Calculated properties

Task: estimate the HSE06 on r2SCAN geometries result for a Ga atom (with a share of the trapped electrons; neighbours O at 1.86, 1.88 and 2.12 Å; nearest metal Zn at 2.49 Å; 1.48 Å from the defect) at an O vacancy (charge 0; the missing O was bonded to 1 Ga and 2 Zn; nearest metals Zn at 1.4 Å, Ga at 1.5 Å, Zn at 2.2 Å, Ga at 3.2 Å and Ga at 3.5 Å) in amorphous Ga-Zn-O with Ga:Zn = 1:2 (remark: such values missed their lab check; a learned potential made the glass).
Answer: nuclear quadrupole coupling constant C_Q of ⁷¹Ga 31.0 MHz and EFG asymmetry parameter η 0.76

Task: estimate the RPBE result for a single Mo adatom on Co(0001) with Al in a quarter of its top layer (remark: the program warned about an electronic state; the added element's arrangement is assumed).
Answer: d_TS(ad–Co), shortest, lowest-barrier hop 2.09 Å, height above the topmost atom of the clean surface at the saddle point of the lowest-barrier hop 1.41 Å, atoms-in-molecules (AIM) charge at the saddle point of the minimum-barrier hop -0.10 e and adatom spin moment magnitude (Hirshfeld) at the lowest-barrier hopping saddle point 0.19 Bohr magnetons

Task: estimate the r2SCAN+rVV10 result for a gain peak (mostly the O-H stretch of hydrogen-bonded OH bonded to Si; the higher in wavenumber of 2 such) in the infrared difference spectrum (after less before, reacting groups only, field normal to the surface, 20 cm-1 line width) of the step O-SiHCl2* + H2O → O-SiHCl(OH)* + HCl (earlier: SiHCl3 binds at O-H and loses Cl as HCl) on a-SiO2 terminated by OH at an areal density of 4.1 nm⁻² (cell area 1.5 nm²) (remark: not checked against measurements; one small patch, and a learned potential made the glass; the product may have lower forms).
Answer: increase in infrared intensity per cell (equivalent single line of the same height) 74 km/mol

Q: What does PBE0-D3(BJ)/SMD//B3LYP-D4 with 12 explicit outer waters give for the binding of the NO3⁻ anion to [Pb(H2O)6]²⁺ yielding [Pb(NO3)(H2O)4]⁺ + 2 H2O in water (ligand, in any protonation state: nitrate) (remark: the same calculation in ωB97M-V/SMD missed its lab check; the method's mean absolute error on like measurements is 2.2 log units)?
A: The log K for binding at 25 °C is -0.3.